Simulation summary

Compound; Space group; System; Theory; Remark; Result
baddeleyite-type hafnium oxide; -; complex formed by silicon incorporated on the hafnium sublattice and strontium incorporated on the hafnium sublattice, charge -2, atom: O with 1 Si at 1.66 Å, 1 Hf at 2.08 Å and 1 Sr at 2.41 Å, 1.7 Å from the defect; r2SCAN meta-GGA; -; "QTAIM atomic charge of O in the ground state -1.50 e; shift in the QTAIM atomic charge of O from its value in the defect-free crystal -0.21 e"
HfZrO₄ (HZO); Pc, No. 7; complex formed by magnesium incorporated on the hafnium sublattice and titanium incorporated on the hafnium sublattice, polar orthorhombic phase, Hf and Zr in alternate (001) planes, charge 0; r2SCAN meta-GGA; -; "net atomic charge from Bader analysis for one O atom 1.0 Å from the center of the defect -1.31 e; net atomic charge from Bader analysis for one O atom 2.0 Å from the center of the defect -0.74 e; net atomic charge from Bader analysis for one O atom 2.3 Å from the center of the defect -1.28 e; O QTAIM charge (single atom, 2.7 Å from the defect centre, lower-valued of 2 site types there) -1.39 e; Bader charge of one O atom 2.7 Å from the defect center (higher value of the 2 types at that distance) -1.30 e; net atomic charge from Bader analysis for one O atom 2.8 Å from the center of the defect -1.30 e"
bare α-Al₂O₃ (0001) substrate; -; "surface O atom (bonded to 4 Al; level with the adsorbate-free surface's top heavy atom) beside reacted WCl6 (split into Cl5OW (with O from the slab, on Al) and Cl (on Al)), coverage 0.73 per nm²"; r²SCAN on r²SCAN+rVV10 geometries; other products may be lower; "atoms-in-molecules (AIM) charge on O in the ground state -1.69 e; QTAIM charge of O in the presence of the core hole, including the hole's charge -0.97 e"
adsorbate-free hexagonal La₂O₃(0001); -; "surface O atom (bonded to 4 La; 1.1 Å below the adsorbate-free surface's top heavy atom) beside reacted SiHCl3 (split into Cl2HSi (on La and O) and Cl (on La)), coverage 0.83 per nm²"; r²SCAN on r²SCAN+rVV10 geometries; "other products may be lower; a little less sure, as it converged slowly"; QTAIM charge of O in the presence of the core hole, including the hole's charge -0.85 e